Simulation summary

According to r2SCAN, Zr₃Nb₆Ge₂C₇ in R3̄m has a density of 7.40 g/cm^3, an energy above the lowest-energy combination of other phases of 21 meV atom⁻¹, a cohesive energy E_c of 7.23 eV atom⁻¹ and a DOS at the Fermi level of 0.30 per eV per atom.
According to r2SCAN, Rb₂LiVO₄ in Cmc2₁ has a density of 3.61 g/cm^3, an energy above the lowest-energy combination of other phases of -21 meV atom⁻¹ and a cohesive energy E_c of 4.83 eV atom⁻¹.
According to r2SCAN, TmB2C2 in I4/mcm has a density of 7.25 g/cm^3 and a DOS at the Fermi level of 0.155 per eV per atom.
According to r2SCAN+rVV10, LuScS₃ in R3c has a density of 4.74 g/cm^3, an energy above the lowest-energy combination of other phases of 28 meV atom⁻¹ and a cohesive energy E_c of 5.85 eV atom⁻¹.
According to r2SCAN, Li₂BaCu₂Si₂ in R3̄m has a density of 4.20 g/cm^3, an energy above the lowest-energy combination of other phases of 59 meV atom⁻¹, a cohesive energy E_c of 3.46 eV atom⁻¹ and a DOS at the Fermi level of 0.60 per eV per atom.
At the r2SCAN level, Sr₇W₄O₁₉ in C2/m (NSP calculation) shows a density of 6.91 g/cm^3 and a cohesive energy E_c of 6.23 eV atom⁻¹.
According to r2SCAN, Zr₆RhBi₂ in P6̄2m has a density of 8.74 g/cm^3, an energy above the lowest-energy combination of other phases of -48 meV atom⁻¹, a cohesive energy E_c of 5.43 eV atom⁻¹ and a DOS at the Fermi level of 0.61 per eV per atom.
According to PBE, Zr₄ReGa₃ in I4/mcm has a density of 8.48 g/cm^3, an energy above the lowest-energy combination of other phases of 77 meV atom⁻¹, a cohesive energy E_c of 5.54 eV atom⁻¹ and a DOS at the Fermi level of 0.96 per eV per atom.
According to r2SCAN+rVV10, Cd2Sn3S8 in R-3m has a density of 4.64 g/cm^3 and a cohesive energy E_c of 3.43 eV atom⁻¹.
At the r2SCAN level, RhPdH₄ in P4/mmm shows a density of 8.42 g/cm^3, a cohesive energy E_c of 3.16 eV atom⁻¹ and a DOS at the Fermi level of 0.195 per eV per atom.
According to r2SCAN+rVV10, Li4AuN in R-3m has a density of 5.08 g/cm^3, an energy above the lowest-energy combination of other phases of 84 meV atom⁻¹ and a cohesive energy E_c of 2.90 eV atom⁻¹.
According to r2SCAN+rVV10, Li2GeTe2 in P-3m1 has a density of 4.71 g/cm^3 and a cohesive energy E_c of 3.12 eV atom⁻¹.
At the r2SCAN level, SrZnF₄ in Cmc2₁ shows a density of 4.64 g/cm^3, an energy above the lowest-energy combination of other phases of 15 meV atom⁻¹ and a cohesive energy E_c of 4.53 eV atom⁻¹.
According to r2SCAN, Ba2UO2Br2F4 in C2/m has a density of 5.57 g/cm^3, an energy above the lowest-energy combination of other phases of 43 meV atom⁻¹ and a cohesive energy E_c of 5.36 eV atom⁻¹.
At the rev-vdW-DF2 level, CsInCl₃ in Fm3̄m shows a density of 3.57 g/cm^3 and an energy above the lowest-energy combination of other phases of 5 meV atom⁻¹.
According to r2SCAN, ZnBeB₂O₅ in P2₁/c has a density of 3.55 g/cm^3, an energy above the lowest-energy combination of other phases of 43 meV atom⁻¹ and a cohesive energy E_c of 5.99 eV atom⁻¹.